{"formula": "Tl3SbSe3", "sg": "P213", "xc": "r²SCAN+rVV10", "bulk modulus B [GPa]": 25}
{"formula": "CoGeO3(OH)", "sg": "P21", "case": "no spin", "xc": "r2SCAN", "bulk modulus B [GPa]": 226}
{"formula": "BaAg2SnS4", "sg": "I222", "xc": "r²SCAN+rVV10", "bulk modulus B [GPa]": 43}
{"formula": "RhPdBi4", "sg": "I422", "xc": "r2SCAN", "bulk modulus B [GPa]": 90}
{"formula": "Pt2PbBi", "sg": "P-6m2", "xc": "r2SCAN", "bulk modulus B [GPa]": 112}
{"formula": "MgAg2In", "sg": "Fm-3m", "xc": "r2SCAN", "bulk modulus B [GPa]": 80}
{"formula": "ZnSn2Sb2", "sg": "P-3m1", "xc": "r2SCAN", "bulk modulus B [GPa]": 36}
{"formula": "KAuO2", "sg": "Cmcm", "xc": "r²SCAN+rVV10", "bulk modulus B [GPa]": 40}
{"formula": "Ba3Ca2Ti2O9", "sg": "R-3m", "xc": "r2SCAN", "bulk modulus B [GPa]": 105}
{"formula": "LaMo2Al4", "sg": "I4/mmm", "xc": "r2SCAN", "bulk modulus B [GPa]": 129}
{"formula": "ordered Cs0.5K0.5SnF3", "sg": "Fm-3m", "xc": "r2SCAN", "bulk modulus B [GPa]": 47}
{"formula": "Zr2N2S", "sg": "P63/mmc", "xc": "r2SCAN", "bulk modulus B [GPa]": 171}